- tetragonal Mn3FeAl4 (I4/mmm): r2SCAN with the RPA's correction mean energy of a set of vacancies with the RPA's correction 1.81 eV
- hexagonal SrCu2Al3 (P6/mmm): r2SCAN with the RPA's correction mean energy of a set of vacancies with the RPA's correction 1.46 eV
- cubic CaAu (Pm-3m): r2SCAN with the RPA's correction mean energy of a set of vacancies with the RPA's correction 0.93 eV
- hexagonal SrPd3Al2 (P6/mmm): r2SCAN with the RPA's correction mean energy of a set of vacancies with the RPA's correction 1.47 eV